DFT results

At the GGA-PBEsol level, Sc31TaAg32 in Im-3m shows a mass per unit volume of 6.77 g/cm³, an energy above the convex hull of competing phases of 29 meV atom⁻¹ and a density of states at the Fermi level of 0.74 per eV per atom. According to r²SCAN, Al2CeGa2 in I4/mmm has a mass per unit volume of 5.60 g/cm³, an energy above the convex hull of competing phases of -58 meV atom⁻¹, an energy of cohesion of 3.88 eV atom⁻¹ and a density of states at the Fermi level of 0.54 per eV per atom. At the r²SCAN level, NbTa24W7 in Fmmm shows a mass per unit volume of 16.96 g/cm³, an energy above the convex hull of competing phases of 1 meV atom⁻¹, an energy of cohesion of 7.97 eV atom⁻¹ and a density of states at the Fermi level of 0.89 per eV per atom. According to r²SCAN, GdO6RhSr3 in R-3c has a mass per unit volume of 6.51 g/cm³, an energy above the convex hull of competing phases of -50 meV atom⁻¹ and an energy of cohesion of 5.68 eV atom⁻¹. At the r²SCAN level, CuHg2GaSe4 in I-42m shows a mass per unit volume of 6.93 g/cm³, an energy above the convex hull of competing phases of 16 meV atom⁻¹ and an energy of cohesion of 2.62 eV atom⁻¹. At the r²SCAN level, calcium tungsten oxide (CaWO4) in I4_1/a shows a mass per unit volume of 6.14 g/cm³, an energy above the convex hull of competing phases of -130 meV atom⁻¹ and an energy of cohesion of 6.43 eV atom⁻¹. Experiment gives it a density of 6.12 g/cm³ (293 K). According to r²SCAN, N2Sc3Tl in P6_3/mmc has a mass per unit volume of 6.68 g/cm³, an energy above the convex hull of competing phases of 1 meV atom⁻¹, an energy of cohesion of 5.55 eV atom⁻¹ and a density of states at the Fermi level of 0.31 per eV per atom. At the HSE level, Ca3HfO32V12 in C2/m shows a mass per unit volume of 3.72 g/cm³ and an energy above the convex hull of competing phases of 38 meV atom⁻¹. According to r2SCAN+rVV10, SiTeS in P21/c has a mass per unit volume of 3.68 g/cm³, an energy above the convex hull of competing phases of 17 meV atom⁻¹ and an energy of cohesion of 3.87 eV atom⁻¹. According to r2SCAN+rVV10, Pb8Te in I4/mmm has a mass per unit volume of 10.81 g/cm³, an energy above the convex hull of competing phases of 98 meV atom⁻¹, an energy of cohesion of 3.05 eV atom⁻¹ and a density of states at the Fermi level of 0.51 per eV per atom. According to r²SCAN, Zr3NiGe3 in C2/m has a mass per unit volume of 7.50 g/cm³, an energy above the convex hull of competing phases of 10 meV atom⁻¹, an energy of cohesion of 5.62 eV atom⁻¹ and a density of states at the Fermi level of 0.46 per eV per atom. At the r2SCAN+rVV10 level, RhGa15Bi8P8 in C2 shows a mass per unit volume of 6.44 g/cm³, an energy above the convex hull of competing phases of 147 meV atom⁻¹ and an energy of cohesion of 3.30 eV atom⁻¹. According to r²SCAN, Sc2Si in Pnma has a mass per unit volume of 3.19 g/cm³, an energy above the convex hull of competing phases of 58 meV atom⁻¹, an energy of cohesion of 4.90 eV atom⁻¹ and a density of states at the Fermi level of 0.45 per eV per atom. According to r2SCAN+U, HfTiO4 in P2/c has a mass per unit volume of 7.23 g/cm³. Measurements on HfTiO4 (Pbcn) find a density of 7.21 g/cm³. According to r2SCANh, CoO32S8Te7 in P1 has a mass per unit volume of 3.99 g/cm³ and an energy above the convex hull of competing phases of 161 meV atom⁻¹. According to r²SCAN, AlCuSe4Zn2 in I-4 has a mass per unit volume of 5.04 g/cm³, an energy above the convex hull of competing phases of 2 meV atom⁻¹ and an energy of cohesion of 3.37 eV atom⁻¹.